free-standing ZrO2 slab (parent phase: polar orthorhombic Pca21, orientation: (101), cation layers: 8), polar axis c, 1×2 cell, with 1 × (F⁻ added on the positive face and O replaced by F on the negative face) per 74 Å² cell | one-shot HSE06 on r2SCAN+rVV10 orbitals and geometries (remark: not checked against measurements; the k-mesh can miss a band edge) | bulk-based EA of the positively polarized surface: 2.53 eV | EA (bulk band edge, negative polar face): 2.65 eV
a free-standing (211) film of 5 cation layers cut from antipolar orthorhombic (Pbca) HfO2, indexed on a 10.0 × 5.2 × 5.0 Å cell, at -3% biaxial strain, bare | one-shot HSE06 on r2SCAN+rVV10 orbitals and geometries (remark: not checked against measurements; the k-mesh can miss a band edge) | electron affinity E_vac − E_C (bulk E_C, avg. of both faces): 2.52 eV
free-standing Hf0.5Zr0.5O2 slab (parent phase: polar orthorhombic Pca21, orientation: (001), cation layers: 2), polar axis c, Hf and Zr in alternate planes, with 1 × (F⁻ added on the positive face and O replaced by F on the negative face) per 26 Å² cell | HSE06 on r2SCAN+rVV10 geometries (remark: not checked against measurements; it may have no barrier to the lower form; only metastable; the k-mesh can miss a band edge) | bulk-based EA of the positively polarized surface: 2.83 eV | EA (bulk band edge, negative polar face): 2.79 eV